First-principles data

At the r2SCAN+rVV10 level, cubic In7Te (Fm-3m, No. 225) shows a net magnetic moment μ of 0.00 μ_B/atom.
At the r2SCAN meta-GGA level, a (103)-oriented surface of chalcopyrite CdSnP2 (I-42d, No. 122) shows a surface energy γ of 0.74 J m⁻².
At the HSE06 hybrid DFT level, Cu2ZnGeTeS3 (Cm) shows a calculated energy band gap of 1.17 eV.
At the r2SCAN meta-GGA level, tetragonal Ni3Cu4Zn (P4mm, No. 99) shows an E_form of -0.03 eV/atom.
At the r2SCAN meta-GGA level, BaSrNi2O6 (P-6m2) shows a volumetric mass density of 5.78 g/cm³, a formation energy with respect to competing phases of 21 meV/atom and a cohesive energy E_c of 4.95 eV/atom.
At the an optimally tuned hybrid (PBE-based, with a spin-orbit correction) level, rhombohedral GaSi2P (R3m, No. 160) shows a calculated lowest direct band gap minus fundamental band gap from the optimally tuned hybrid of 0.48 eV.
At the r2SCAN+rVV10 level, K2NaInSb2 (Cmce) shows a calculated Kane energy parameter of the lowest vertical band-to-band transition of 2.11 eV.
According to r2SCAN+rVV10, Hf3Te2 (I4/mmm) has a bulk elastic modulus of 56 GPa.